First-principles data

Compound	System	Method	Result
second intermediate in the aqueous oxidation of the Si-As bond of Si(OH)3-AsH2 (a cluster model of arsenic-doped silicon) by peracetic acid	3 further explicit waters, etchant at 1 mol/L, multistep oxidation; at this point: adduct after the oxidant has split	ωB97M-V/SMD//B3LYP-D4	Si-As WBO (bond to leaving group) 0.54; intrinsic atomic orbital (IAO) charge on the Si center 1.72 e; partial charge on the leaving arsenic from intrinsic atomic orbital analysis 0.80 e
the second transition state in the aqueous oxidation of the Si-As bond of Si(OH)3-AsH2 (a cluster model of arsenic-doped silicon) by H2O2	3 further explicit waters, etchant at 1 mol/L, multistep oxidation; at this point: H transfer	ωB97M-V/SMD//B3LYP-D4	Si-As WBO (bond to leaving group) 0.81; intrinsic atomic orbital (IAO) charge on the Si center 1.60 e; partial charge on the leaving arsenic from intrinsic atomic orbital analysis -0.17 e
first transition state in the aqueous cleavage of the Si-As bond of SiH2(OH)-AsH2 (a cluster model of arsenic-doped silicon) by OH⁻	3 further explicit waters, etchant at 1 mol/L, associative path; at this point: Si-O forms and H transfer	ωB97M-V/SMD//B3LYP-D4	Si-As WBO (bond to leaving group) 0.95; intrinsic atomic orbital (IAO) charge on the Si center 0.97 e; partial charge on the leaving arsenic from intrinsic atomic orbital analysis -0.11 e; WBI of the forming Si–O bond 0.10
intermediate in the aqueous oxidation of the Si-As bond of SiH2(OH)-AsH2 (a cluster model of arsenic-doped silicon) by HO2⁻	3 further explicit waters, etchant at 1 mol/L, multistep oxidation; at this point: adduct	ωB97M-V/SMD//B3LYP-D4	Si-As WBO (bond to leaving group) 0.68; intrinsic atomic orbital (IAO) charge on the Si center 1.11 e; partial charge on the leaving arsenic from intrinsic atomic orbital analysis -0.35 e